{"compound": "Σ9 (114)[1-10] symmetric tilt grain boundary in bcc Mo", "system": "pulled along its normal at 0 K with the lateral lattice held, 36-site bicrystal 4.5 Å across at its narrowest with boundaries 14 Å apart, 450 eV cutoff, strain counted from the clean bicrystal's length", "method": "r2SCAN", "remark": "not fully relaxed", "radius of the largest void, to the nearest nucleus (at 15% strain) [Å]": 2.8, "largest lateral slip between neighbouring atoms (at 15% strain) [Å]": 0.6}
{"compound": "Σ5 (310)[001] symmetric tilt grain boundary in fcc Cu", "system": "pulled along its normal at 0 K with the lateral lattice held, 40-site bicrystal 3.6 Å across at its narrowest with boundaries 12 Å apart, 450 eV cutoff, strain counted from the clean bicrystal's length", "method": "r2SCAN", "remark": "not fully relaxed", "radius of the largest void, to the nearest nucleus (at 18% strain) [Å]": 2.5, "largest lateral slip between neighbouring atoms (at 18% strain) [Å]": 1.2}